Calculated properties

| Formula | Theory | Remark | ΔE‡ from the separately adsorbed reactants [eV] |
|---|---|---|---|
| CH3C(O)CHCHCHCHCH* + O* -> CH2C(O)CHCHCHCHCH* + OH* on Mo (110) | rev-vdW-DF2 | this method missed its lab check; the barrier may be too low, as DFT didn't follow the whole path | 1.38 |
| the reaction RhF* + H* → Rh* + HF* on Rh(111) | r2SCAN+rVV10//rev-vdW-DF2 | the same calculation in rev-vdW-DF2 missed its lab check; the saddle is only one stage's, and another may be higher; DFT didn't follow the whole path; the slab's lower magnetic state isn't used | 1.11 |
| reaction of adsorbed HI with adsorbed Cl to form adsorbed HCl and adsorbed I on ruthenium (0001) | RPBE//rev-vdW-DF2 | a lower minimum lies just before the saddle | 0.16 |